Relaxed structures from a DFT study of these cases:
- an O vacancy with added 2 H near the interface of Hf0.5Zr0.5O2/SiO2 on Si(001)
- an O vacancy near the interface of Hf0.5Zr0.5O2/SiO2 on Si(001)

They can include metastable forms and reference structures, such as a clean host or a free molecule. Learned potentials proposed many of the starting structures, and made any amorphous part.

A periodic cell (H6Hf17O129Si122Zr16), relaxed in r2SCAN:
290
Lattice="10.8885 0 0 0 10.8885 0 1.0861 -0.355 38.0228" pbc="T T T"
O 2.873 2.745 0.141
O 8.33 8.124 0.207
Si 4.054 3.868 0.278
Si 9.481 9.273 0.275
Si 1.618 1.738 0.41
Si 2.03 7.054 0.384
Si 4.123 9.4 0.425
Si 7.224 6.969 0.493
Si 7.531 1.805 0.576
Si 9.202 3.586 0.604
Si 0.261 8.15 1.549
Si 2.846 0.065 1.621
Si 8.503 0.028 1.724
Si 5.691 2.793 1.652
Si 3.052 5.47 1.728
Si 5.652 8.197 1.74
Si 0.122 2.769 1.848
Si 8.33 5.391 1.803
Si 4.286 1.395 2.983
Si 9.799 6.805 3.007
Si 1.543 9.543 3.003
Si 7.046 9.581 3.049
Si 1.575 4.167 3.072
Si 4.359 6.817 3.136
Si 9.8 1.309 3.199
Si 6.94 4.115 3.163
Si 5.641 0.039 4.388
Si 8.361 2.719 4.447
Si 2.94 2.753 4.386
Si 0.227 5.5 4.447
Si 2.924 8.203 4.393
Si 8.414 8.179 4.377
Si 0.268 -0.04 4.501
Si 5.659 5.48 4.543
Si 1.614 1.388 5.799
Si 6.988 1.379 5.79
Si 4.259 4.099 5.814
Si 9.74 4.107 5.785
Si 1.576 6.862 5.791
Si 7.066 6.853 5.816
Si 9.741 9.514 5.805
Si 4.292 9.56 5.772
Si 8.366 0.015 7.125
Si 0.218 2.744 7.144
Si 2.914 5.49 7.148
Si 5.665 8.208 7.149
Si 2.956 0.034 7.172
Si 5.641 2.744 7.151
Si 8.399 5.466 7.176
Si 0.21 8.176 7.175
Si 4.312 1.399 8.541
Si 9.716 1.38 8.492
Si 1.562 4.134 8.506
Si 7.001 4.101 8.512
Si 4.292 6.833 8.509
Si 1.568 9.55 8.515
Si 7.025 9.571 8.516
Si 9.747 6.826 8.552
Si 5.689 0.046 9.889
Si 11.057 0.005 9.851
Si 8.346 2.726 9.872
Si 2.948 2.803 9.858
Si 5.643 5.463 9.874
Si 11.097 5.458 9.904
Si 2.945 8.204 9.877
Si 8.367 8.203 9.886
Si 1.552 1.409 11.11
Si 9.684 4.097 11.222
Si 1.58 6.839 11.238
Si 6.983 6.842 11.224
Si 4.337 9.569 11.225
Si 7.014 1.387 11.311
Si 4.31 4.125 11.293
Si 9.698 9.564 11.282
Si 2.96 0.127 12.447
Si 11.054 2.678 12.489
Si 2.958 5.531 12.631
Si 8.327 5.486 12.576
Si 5.664 8.196 12.636
Si 11.098 8.195 12.59
Si 8.32 -0.009 12.714
Si 5.662 2.754 12.693
Si 1.526 4.075 13.767
Si 1.651 9.628 13.763
Si 9.709 6.838 13.934
Si 9.753 1.349 13.983
Si 4.259 1.362 14.001
Si 6.997 4.171 14.043
Si 4.253 6.932 14.069
Si 6.968 9.51 14.145
Si 10.921 5.229 15.103
Si 0.537 0.192 15.193
Si 2.591 2.558 15.164
Si 8.699 3.032 15.216
Si 3.268 8.78 15.222
Si 5.076 10.418 15.266
Si 5.83 5.789 15.372
Si 8.198 7.882 15.425
O 1.537 1.403 15.627
O 9.837 4.121 15.708
O 7.035 6.802 15.831
H 0.819 5.864 16.185
O 8.075 2.334 16.553
O 2.923 3.314 16.566
O 11.222 10.269 16.607
H 5.371 -0.076 16.674
O 2.477 8.612 16.68
O 5.074 5.397 16.77
O 8.931 8.225 16.864
Si 1.327 9.376 17.552
O 9.937 6.011 17.94
Si 7.795 2.806 18.07
Si 2.449 3.436 18.111
O 6.4 3.623 18.105
Si 9.767 7.609 18.109
O 0.971 4.139 18.23
Si 5.22 4.718 18.225
O 11.223 8.297 18.251
O 9.133 3.595 18.572
O 3.746 4.23 18.736
Si 10.382 4.653 18.728
O 2.107 10.268 18.653
O 2.332 1.991 18.799
O 7.45 1.506 18.936
O 5.812 5.744 19.351
O 8.92 7.878 19.508
Si 2.093 0.652 19.665
O 6.42 10.104 19.874
Si 7.433 0.466 20.149
O 8.993 -0.021 20.3
O 10.491 5.027 20.293
O 0.631 0.67 20.351
O 3.176 0.577 20.857
Si 6.248 5.435 20.88
Si 10.135 0.797 21.133
Si 9.207 8.124 21.057
O 3.772 8.246 21.221
Hf 5.575 8.939 21.222
O 9.794 2.373 21.308
O 7.737 4.944 21.255
O 5.241 4.298 21.478
O 10.446 8.912 21.54
O 7.1 1.126 21.581
O 3.128 5.75 21.63
O 6.219 6.937 21.588
Zr 9.596 4.226 21.834
H 9.162 6.806 21.797
O 7.859 8.797 21.942
O 2.821 3.135 22.204
Si 3.811 4.411 22.211
Si 2.98 7.248 22.26
O 1.444 7.572 22.443
H 8.228 9.593 22.361
O 5.235 10.286 22.619
O 10.223 0.243 22.666
Hf 3.124 0.993 22.8
O 11.168 4.661 23.082
O 2.386 10.046 23.212
Zr 11.51 9.233 23.288
Zr 7.517 6.68 23.371
Hf 6.604 0.987 23.492
O 4.86 1.972 23.539
O 1.367 1.752 23.607
O 8.81 5.015 23.822
O 6.384 5.086 23.812
O 3.709 7.304 23.76
O 8.468 2.192 23.92
O 3.778 4.626 23.866
Hf 1.786 3.77 24.122
Hf 10.377 1.448 24.392
O 6.071 7.678 24.362
Zr 4.712 9.32 24.506
Zr 10.461 5.997 24.73
O 8.831 7.485 24.684
O 6.635 10.269 24.718
O 11.434 7.846 24.858
Hf 4.961 5.969 24.997
O 10.831 10.503 24.973
O 3.744 0.33 25.059
Zr 7.464 3.727 25.073
O 1.466 5.49 25.309
O 11.02 3.157 25.356
O 6.586 1.807 25.458
Zr 4.519 2.237 25.704
O 2.661 2.995 25.851
O 5.53 4.073 25.965
O 3.448 8.655 25.97
Hf 2.016 7.262 26.212
O 6.86 6.153 26.292
O 8.641 9.688 26.543
O 9.866 5.969 26.604
O 3.736 6.088 26.576
Hf 8.371 7.592 26.779
Zr 6.687 10.585 26.751
O 9.955 1.408 26.907
O 8.031 3.703 26.947
O 1.554 0.75 26.994
Hf 10.503 10.297 26.966
Zr 3.138 10.387 26.997
O 1.282 9.08 27.1
Hf 1.025 2.667 27.221
O 4.788 1.023 27.363
O 6.656 8.662 27.602
Zr 6.59 4.944 27.956
O 10.015 7.938 28.055
O 7.339 1.094 28.191
O 10.442 3.867 28.238
O 1.765 6.696 28.178
Hf 8.922 2.421 28.391
O 2.364 3.671 28.374
O 4.97 3.731 28.548
Zr 3.44 5.409 28.575
O 8.132 6.154 28.593
Hf 10.062 5.829 28.786
O 5.27 6.406 28.895
O 2.837 9.611 29.01
O 10.597 10.33 29.03
Zr 0.852 8.501 29.142
Zr 5.672 1.886 29.182
O 0.942 1.852 29.449
O 7.383 3.432 29.421
Hf 5.892 8.309 29.443
O 5.479 10.407 29.589
O 3.814 1.456 29.947
O 11.029 6.938 30.246
O 9.282 1.84 30.318
Hf 2.413 2.899 30.291
O 2.915 5.061 30.444
O 7.476 8.162 30.478
Hf 3.725 10.325 30.587
Zr 10.924 0.494 30.73
O 9.622 4.636 30.791
O 4.548 8.463 30.996
O 0.919 9.353 31.047
O 5.899 2.513 31.288
Zr 7.974 3.231 31.448
O 2.046 0.857 31.676
O 1.105 3.638 31.745
Si 10.634 4.472 32.029
Si 7.76 8.4 32.048
O 3.56 3.343 32.144
O 7.135 4.949 32.132
O 2.455 7.192 32.327
Hf 11.196 7.835 32.271
O 9.915 0.143 32.442
O 9.212 7.852 32.373
O 7.503 9.959 32.379
Si 4.909 2.586 32.58
Zr 2.57 5.151 32.564
O 7.817 1.714 32.723
O 11.28 5.78 32.714
O 3.29 9.825 32.764
O 6.55 7.594 32.873
Si 8.417 0.255 33.031
O 4.358 1.099 32.972
O 4.788 5.928 33.039
Hf 4.121 7.934 33.031
Si 2.839 0.465 33.064
O 9.804 3.574 33.139
Si 6.438 5.932 33.176
O 5.491 3.32 33.922
O 11.259 8.714 34.047
O 2.006 0.766 34.382
O 2.477 5.21 34.526
O 8.238 0.058 34.648
O 7.25 5.812 34.588
Si 10.024 3.422 34.797
O 3.466 7.621 34.899
O 11.549 2.862 35.136
O 8.83 2.496 35.334
O 9.314 7.453 35.347
O 3.522 2.556 35.402
O 9.691 4.896 35.363
Si 2.002 1.945 35.508
Si 5.146 2.82 35.452
Si 2.494 6.471 35.542
Si 10.803 8.139 35.473
O 6.224 1.593 35.629
Si 8.541 6.044 35.559
Si 7.831 1.25 35.656
O 11.877 6.991 35.856
O 5.46 3.833 36.697
O 10.836 9.234 36.704
O 1.906 1.265 36.978
O 2.929 5.897 37.002
O 7.913 5.982 37.059
O 8.183 0.794 37.156
H 5.856 9.617 37.236
H 10.772 3.651 37.296
O 4.117 7.917 37.976

A periodic cell (H6Hf17O129Si122Zr16), relaxed in r2SCAN:
290
Lattice="10.8885 0 0 0 10.8885 0 1.0861 -0.355 38.0228" pbc="T T T"
O 2.858 2.746 0.146
O 8.321 8.129 0.193
Si 9.47 9.28 0.249
Si 4.041 3.868 0.283
Si 1.6 1.743 0.422
Si 2.015 7.059 0.375
Si 4.11 9.402 0.405
Si 7.212 6.979 0.493
Si 7.523 1.813 0.567
Si 9.194 3.597 0.595
Si 0.252 8.166 1.533
Si 2.84 0.067 1.61
Si 5.686 2.801 1.647
Si 8.502 0.037 1.707
Si 3.044 5.481 1.719
Si 5.643 8.214 1.73
Si 0.111 2.787 1.85
Si 8.324 5.401 1.795
Si 4.282 1.4 2.97
Si 9.796 6.818 2.992
Si 1.538 9.552 2.991
Si 7.043 9.595 3.034
Si 1.57 4.182 3.065
Si 4.354 6.829 3.123
Si 9.794 1.318 3.189
Si 6.937 4.125 3.154
Si 5.642 0.052 4.375
Si 8.359 2.731 4.436
Si 2.939 2.765 4.369
Si 0.226 5.518 4.435
Si 2.922 8.215 4.38
Si 8.413 8.193 4.358
Si 0.269 -0.025 4.487
Si 5.658 5.495 4.528
Si 1.616 1.403 5.781
Si 6.989 1.391 5.777
Si 4.259 4.113 5.794
Si 9.742 4.122 5.768
Si 1.577 6.876 5.778
Si 7.068 6.868 5.797
Si 9.741 9.528 5.786
Si 4.294 9.573 5.756
Si 8.371 0.027 7.108
Si 0.224 2.762 7.126
Si 5.645 2.764 7.13
Si 2.919 5.505 7.13
Si 5.672 8.225 7.131
Si 2.962 0.053 7.152
Si 8.403 5.484 7.155
Si 0.213 8.194 7.155
Si 4.321 1.419 8.518
Si 9.723 1.397 8.468
Si 7.005 4.121 8.488
Si 1.57 4.151 8.489
Si 4.301 6.848 8.486
Si 9.751 6.845 8.531
Si 1.575 9.569 8.489
Si 7.034 9.582 8.501
Si 11.067 0.023 9.824
Si 8.354 2.747 9.841
Si 2.966 2.825 9.836
Si 2.957 8.225 9.847
Si 5.7 0.069 9.863
Si 5.654 5.484 9.854
Si 11.106 5.483 9.879
Si 8.375 8.213 9.875
Si 1.57 1.426 11.075
Si 9.689 4.122 11.186
Si 1.594 6.865 11.208
Si 6.992 6.851 11.219
Si 4.351 9.589 11.191
Si 7.028 1.411 11.281
Si 4.326 4.149 11.276
Si 9.714 9.582 11.256
Si 2.976 0.143 12.414
Si 11.071 2.709 12.432
Si 8.338 5.486 12.57
Si 2.972 5.566 12.603
Si 5.675 8.229 12.61
Si 11.12 8.221 12.566
Si 8.337 0.016 12.677
Si 5.686 2.778 12.671
Si 1.532 4.103 13.717
Si 1.673 9.656 13.745
Si 9.789 1.377 13.918
Si 9.732 6.856 13.898
Si 4.277 1.381 13.957
Si 4.258 6.975 14.043
Si 7.022 4.16 14.059
Si 6.991 9.543 14.114
Si 2.614 2.592 15.097
Si 10.936 5.248 15.075
Si 0.56 0.242 15.152
Si 8.754 3.006 15.213
Si 3.286 8.832 15.222
Si 5.102 10.455 15.238
Si 5.855 5.831 15.313
Si 8.233 7.914 15.38
O 1.564 1.448 15.608
O 9.858 4.139 15.692
O 7.068 6.834 15.761
H 0.827 5.886 16.16
O 2.981 3.412 16.455
H 5.4 -0.024 16.642
O 8.274 2.21 16.565
O 11.201 10.32 16.557
O 5.097 5.502 16.723
O 2.503 8.729 16.694
O 8.954 8.238 16.823
Si 1.295 9.451 17.53
O 6.422 3.544 17.721
Si 7.846 2.81 18.006
Si 2.535 3.497 18.01
O 9.967 6.062 17.989
Si 5.315 4.667 18.081
Si 9.76 7.665 18.11
O 1.023 4.133 18.152
O 11.225 8.341 18.213
O 9.143 3.654 18.543
O 3.828 4.29 18.647
O 2.582 2.027 18.655
Si 10.44 4.664 18.687
O 1.97 10.36 18.683
O 7.431 1.688 19.065
O 6.083 5.502 19.242
O 8.885 8.038 19.456
Si 2.01 0.833 19.568
O 11.368 1.274 19.929
O 6.491 10.251 19.939
Si 7.431 0.657 20.295
O 10.63 4.953 20.258
O 9.018 0.268 20.473
Si 6.358 5.365 20.818
O 2.884 0.622 20.903
Si 9.052 8.261 21.048
Si 10.292 1.044 21.089
Hf 5.828 8.961 21.267
O 7.832 5.009 21.407
O 6.182 6.886 21.354
O 5.35 4.267 21.476
O 10.353 8.946 21.544
O 6.991 1.278 21.705
O 3.263 5.771 21.688
H 9.162 6.88 21.694
O 9.944 2.417 21.946
Zr 9.787 4.507 21.947
O 4.033 8.303 21.915
O 7.752 8.808 21.934
O 2.945 3.147 22.194
Si 3.937 4.4 22.23
O 1.486 7.64 22.182
O 10.941 0.262 22.357
Si 2.972 7.182 22.412
O 5.238 10.375 22.607
Hf 3.205 1.038 22.818
Zr 7.63 6.751 23.087
Zr 0.677 9.222 23.138
O 11.378 4.804 23.152
O 2.536 9.986 23.321
Hf 6.557 0.803 23.606
O 1.609 1.814 23.703
O 4.926 1.98 23.699
O 3.924 4.629 23.878
O 6.776 5.082 23.947
Hf 10.444 1.46 23.983
O 5.842 7.599 24.034
O 8.404 1.706 24.1
O 3.298 7.198 24.073
Hf 1.908 3.83 24.23
Zr 4.402 9.16 24.179
O 9.24 4.216 24.439
Zr 10.358 6.107 24.688
O 11.467 7.856 24.711
O 8.634 7.39 24.767
O 10.688 10.574 24.805
O 6.248 10.081 24.904
H 9.974 3.692 24.957
Hf 5.151 5.924 25.03
O 3.722 0.303 25.141
Zr 7.458 3.458 25.121
O 11.086 2.951 25.332
O 1.374 5.441 25.475
O 6.553 1.592 25.655
Zr 4.527 2.162 25.875
O 2.71 2.998 25.966
O 5.584 4.001 25.952
Hf 2.139 7.243 26.039
O 3.704 8.709 26.083
O 3.793 6.009 26.53
O 6.67 6.275 26.455
O 9.75 6.019 26.64
O 8.637 9.681 26.554
Hf 8.301 7.523 26.815
Zr 6.842 10.581 26.805
O 1.476 0.722 26.946
Hf 10.536 10.373 26.86
O 7.967 3.667 27.011
O 1.272 9.057 26.95
Zr 3.032 10.394 26.989
O 9.939 1.408 27.129
Hf 0.955 2.649 27.268
O 4.72 0.784 27.455
O 6.5 8.772 27.652
Zr 6.503 4.875 27.98
O 1.876 6.795 28.094
O 9.954 7.901 28.132
O 10.396 3.88 28.238
O 7.313 1.051 28.269
O 4.927 3.542 28.448
O 2.273 3.701 28.406
Hf 8.89 2.446 28.482
Zr 3.353 5.433 28.535
O 8.033 6.11 28.644
Hf 9.967 5.829 28.8
O 5.2 6.342 28.949
O 10.626 10.299 28.949
O 2.796 9.629 28.971
Zr 11.715 8.461 29.065
Zr 5.632 1.792 29.299
O 0.921 1.83 29.437
O 7.299 3.395 29.504
Hf 5.772 8.28 29.48
O 5.424 10.423 29.783
O 3.735 1.444 29.986
O 11.078 6.877 30.207
Hf 2.373 2.913 30.302
O 9.272 1.827 30.374
O 2.927 5.04 30.448
O 7.38 8.152 30.471
Hf 3.607 10.307 30.618
Zr 10.894 0.445 30.689
O 9.552 4.623 30.803
O 4.415 8.418 30.994
O 0.917 9.317 30.989
O 5.84 2.471 31.348
Zr 7.923 3.215 31.506
O 1.974 0.825 31.705
O 1.051 3.641 31.731
Si 10.579 4.467 32.029
Si 7.713 8.372 32.035
O 3.495 3.32 32.177
O 7.08 4.927 32.165
Hf 11.165 7.819 32.23
O 2.399 7.178 32.349
O 9.174 7.813 32.3
O 9.887 0.069 32.407
O 7.471 9.922 32.402
Si 4.834 2.56 32.624
Zr 2.518 5.143 32.56
O 7.8 1.671 32.74
O 11.225 5.773 32.713
O 3.223 9.804 32.795
O 6.505 7.573 32.871
Si 8.406 0.211 33.034
O 4.28 1.08 33.024
Hf 4.066 7.92 33.048
Si 2.765 0.442 33.097
O 9.763 3.565 33.147
O 4.736 5.917 33.06
Si 6.383 5.92 33.198
O 5.447 3.302 33.943
O 11.21 8.689 34.013
O 1.936 0.75 34.416
O 2.43 5.192 34.526
O 7.196 5.809 34.608
O 8.241 0.036 34.657
Si 9.986 3.419 34.806
O 3.412 7.609 34.91
O 11.512 2.863 35.149
O 8.792 2.49 35.337
O 9.265 7.452 35.33
O 3.487 2.535 35.422
O 9.646 4.893 35.365
Si 10.759 8.129 35.447
Si 1.96 1.94 35.529
Si 5.114 2.794 35.471
Si 2.441 6.453 35.541
O 6.197 1.566 35.632
Si 8.498 6.043 35.562
Si 7.808 1.231 35.655
O 11.823 6.974 35.842
O 5.443 3.818 36.699
O 10.81 9.232 36.672
O 1.868 1.268 37.002
O 2.882 5.892 37.004
O 7.884 5.988 37.067
O 8.164 0.786 37.158
H 5.84 9.619 37.215
H 10.77 3.666 37.291
O 4.112 7.911 37.955

A periodic cell (H6Hf17O129Si122Zr16, charge +1, net moment 1 μB), relaxed in r2SCAN:
290
Lattice="10.8885 0 0 0 10.8885 0 1.0861 -0.355 38.0228" pbc="T T T"
O 2.859 2.748 0.123
O 8.327 8.124 0.194
Si 4.038 3.874 0.281
Si 9.467 9.283 0.28
Si 1.604 1.745 0.415
Si 2.02 7.067 0.393
Si 4.116 9.404 0.416
Si 7.215 6.979 0.505
Si 7.52 1.815 0.581
Si 9.194 3.594 0.601
Si 2.843 0.071 1.613
Si 0.255 8.168 1.551
Si 8.496 0.039 1.726
Si 5.683 2.806 1.653
Si 3.046 5.48 1.729
Si 5.646 8.213 1.742
Si 0.116 2.784 1.849
Si 8.329 5.401 1.802
Si 4.284 1.401 2.977
Si 9.8 6.814 3.004
Si 1.546 9.554 3.002
Si 1.573 4.177 3.073
Si 4.36 6.825 3.134
Si 7.044 9.591 3.051
Si 9.8 1.318 3.198
Si 6.941 4.125 3.161
Si 5.644 0.052 4.386
Si 8.364 2.73 4.443
Si 2.944 2.763 4.38
Si 0.232 5.513 4.446
Si 2.929 8.213 4.388
Si 8.419 8.19 4.373
Si 0.275 -0.026 4.497
Si 5.665 5.491 4.539
Si 1.623 1.399 5.795
Si 6.996 1.388 5.785
Si 4.268 4.107 5.806
Si 9.748 4.117 5.779
Si 1.586 6.872 5.786
Si 7.076 6.863 5.811
Si 9.751 9.524 5.798
Si 4.3 9.569 5.767
Si 8.381 0.027 7.116
Si 0.231 2.758 7.136
Si 5.653 2.756 7.144
Si 2.93 5.503 7.139
Si 5.68 8.22 7.141
Si 2.97 0.046 7.165
Si 8.412 5.479 7.169
Si 0.224 8.189 7.168
Si 4.331 1.407 8.533
Si 9.734 1.391 8.482
Si 1.582 4.146 8.494
Si 7.016 4.112 8.502
Si 4.312 6.842 8.499
Si 9.765 6.838 8.543
Si 1.587 9.56 8.506
Si 7.046 9.579 8.506
Si 11.078 0.016 9.839
Si 2.971 2.816 9.844
Si 5.715 0.054 9.878
Si 8.364 2.738 9.857
Si 5.666 5.476 9.866
Si 11.123 5.474 9.89
Si 2.97 8.217 9.867
Si 8.389 8.216 9.879
Si 1.578 1.419 11.091
Si 9.708 4.113 11.197
Si 1.609 6.853 11.227
Si 7.011 6.853 11.217
Si 4.371 9.574 11.214
Si 7.044 1.394 11.297
Si 4.336 4.135 11.28
Si 9.724 9.577 11.273
Si 2.996 0.14 12.422
Si 11.073 2.691 12.457
Si 2.987 5.543 12.615
Si 8.37 5.504 12.561
Si 5.7 8.205 12.635
Si 11.133 8.215 12.579
Si 8.351 0.004 12.708
Si 5.694 2.763 12.672
Si 1.543 4.083 13.73
Si 1.695 9.647 13.744
Si 9.754 6.854 13.928
Si 4.295 1.369 13.978
Si 9.794 1.366 13.967
Si 7.049 4.169 14.012
Si 4.29 6.927 14.062
Si 7.009 9.524 14.148
Si 2.624 2.576 15.113
Si 10.957 5.234 15.09
Si 0.588 0.221 15.169
Si 8.744 3.042 15.207
Si 3.31 8.784 15.196
Si 5.898 5.781 15.332
Si 5.108 10.429 15.254
Si 8.246 7.891 15.427
O 1.585 1.427 15.65
O 9.868 4.14 15.721
O 7.083 6.808 15.807
H 0.848 5.86 16.185
O 2.984 3.422 16.465
O 8.131 2.345 16.557
O 11.239 10.263 16.566
H 5.386 -0.061 16.666
O 2.51 8.61 16.655
O 5.213 5.34 16.752
O 8.954 8.18 16.905
Si 1.346 9.371 17.498
Si 2.569 3.47 18.022
O 10.01 5.991 18.031
Si 7.894 2.777 18.085
Si 9.823 7.591 18.13
O 6.48 3.555 18.194
O 1.068 4.101 18.242
Si 5.328 4.693 18.21
O 11.267 8.297 18.243
O 2.608 1.977 18.618
O 9.241 3.547 18.605
O 2.09 10.271 18.621
O 3.831 4.264 18.698
Si 10.485 4.607 18.741
O 7.656 1.461 18.97
O 5.904 5.719 19.347
Si 2.073 0.745 19.484
O 9.022 7.897 19.569
O 11.404 1.078 19.855
O 6.591 10.087 19.887
Si 7.544 0.479 20.217
O 10.605 4.911 20.332
O 9.096 0.007 20.53
O 2.936 0.587 20.838
Si 6.321 5.342 20.865
Si 10.377 0.851 21.048
Si 9.152 7.993 21.144
O 3.921 8.201 21.116
O 7.785 4.735 21.175
Hf 5.719 8.88 21.165
O 5.26 4.267 21.481
O 7.088 1.161 21.603
O 3.149 5.753 21.571
O 6.332 6.837 21.585
H 9.018 6.628 21.749
O 9.996 2.279 21.798
Zr 9.641 4.255 21.872
O 7.794 8.699 22.01
O 10.221 8.746 21.961
Si 3.058 7.268 22.138
O 2.821 3.156 22.155
Si 3.815 4.417 22.17
O 1.55 7.736 22.169
O 11.022 0.173 22.366
H 8.225 9.445 22.457
O 5.311 10.214 22.555
Hf 3.138 1.024 22.736
O 11.207 4.741 23.128
Zr 0.796 9.205 23.275
O 2.666 9.988 23.34
Hf 6.566 0.947 23.51
Zr 7.487 6.691 23.459
O 4.825 1.931 23.56
O 1.56 1.785 23.703
O 3.658 7.333 23.703
O 3.762 4.658 23.831
O 8.815 5.004 23.833
O 6.392 5.061 23.826
O 8.405 2.09 23.948
Hf 10.431 1.502 24
Hf 1.82 3.804 24.16
O 5.99 7.675 24.336
Zr 4.566 9.314 24.402
Zr 10.426 6.004 24.79
O 8.809 7.494 24.765
O 11.508 7.811 24.784
O 6.518 10.229 24.752
O 10.648 10.629 24.839
Hf 4.949 5.948 24.998
Zr 7.452 3.667 25.084
O 3.808 0.29 25.206
O 10.967 3.041 25.271
O 1.405 5.449 25.433
O 6.544 1.759 25.505
Zr 4.494 2.215 25.804
O 2.653 3.018 25.892
O 5.519 4.055 25.939
O 3.51 8.658 26.051
Hf 2.036 7.256 26.235
O 6.799 6.179 26.295
O 9.807 5.966 26.642
O 3.717 6.059 26.556
O 8.622 9.72 26.595
Hf 8.319 7.592 26.835
Zr 6.734 10.615 26.776
Hf 10.493 10.412 26.908
O 1.514 0.752 26.952
O 7.989 3.711 26.955
O 1.223 9.095 27.041
O 9.963 1.455 27.122
Zr 3.05 10.404 27.054
Hf 0.927 2.682 27.212
O 4.731 0.969 27.439
O 6.568 8.708 27.601
Zr 6.523 4.934 27.951
O 9.95 7.885 28.112
O 7.296 1.121 28.204
O 1.804 6.761 28.19
O 10.397 3.902 28.252
O 2.274 3.676 28.388
Hf 8.88 2.473 28.476
O 4.911 3.68 28.488
Zr 3.383 5.39 28.595
O 8.037 6.166 28.604
Hf 9.967 5.833 28.856
O 5.217 6.389 28.89
O 2.763 9.65 29.024
O 10.558 10.312 28.985
Zr 11.668 8.504 29.137
Zr 5.627 1.882 29.245
O 0.881 1.835 29.444
O 7.301 3.459 29.46
Hf 5.82 8.304 29.464
O 5.437 10.418 29.651
O 3.753 1.464 29.964
O 11.019 6.916 30.25
Hf 2.338 2.89 30.305
O 9.227 1.856 30.367
O 2.904 5.038 30.455
O 7.409 8.161 30.483
Hf 3.673 10.335 30.621
Zr 10.864 0.471 30.724
O 9.547 4.658 30.799
O 4.468 8.45 30.984
O 11.725 9.347 31.037
O 5.828 2.52 31.312
Zr 7.902 3.237 31.509
O 1.971 0.847 31.681
O 1.031 3.654 31.73
Si 10.563 4.482 32.038
Si 7.702 8.392 32.057
O 3.475 3.323 32.173
O 7.074 4.957 32.156
O 2.397 7.182 32.332
Hf 11.144 7.834 32.291
O 9.856 0.133 32.434
O 9.158 7.835 32.355
O 7.451 9.949 32.388
Si 4.83 2.575 32.605
Zr 2.505 5.145 32.591
O 7.747 1.696 32.735
O 11.214 5.78 32.733
O 3.213 9.813 32.76
O 6.486 7.594 32.877
Si 8.365 0.243 33.046
O 4.29 1.072 32.953
Si 2.763 0.454 33.075
O 9.732 3.575 33.135
O 4.728 5.925 33.058
Hf 4.058 7.926 33.051
Si 6.377 5.937 33.206
O 5.439 3.304 33.928
O 11.206 8.72 34.048
O 1.944 0.761 34.394
O 2.423 5.211 34.539
O 7.195 5.824 34.607
O 8.198 0.05 34.659
Si 9.971 3.422 34.805
O 3.403 7.624 34.901
O 11.5 2.863 35.123
O 8.774 2.494 35.326
O 9.264 7.461 35.34
O 3.475 2.551 35.391
O 9.64 4.901 35.353
Si 1.953 1.947 35.52
Si 5.101 2.81 35.469
Si 10.751 8.148 35.483
O 6.178 1.58 35.633
Si 8.496 6.052 35.574
Si 2.438 6.472 35.562
Si 7.786 1.243 35.672
O 11.82 6.989 35.85
O 5.43 3.838 36.69
O 10.808 9.248 36.7
O 1.87 1.274 36.988
O 2.886 5.906 37.012
O 7.884 5.989 37.073
O 8.156 0.796 37.165
H 5.848 9.618 37.224
H 10.757 3.654 37.287
O 4.117 7.915 37.961
